orthorhombic TaMnIrNi (Pmmm) was studied in DFT (PBEsol), where its volume per atom equals 13.2 Å3/atom.
Within DFT (PBEsol), MgCdZn2O4 (R3m) is found to have a volume per atom of 12.8 Å3/atom.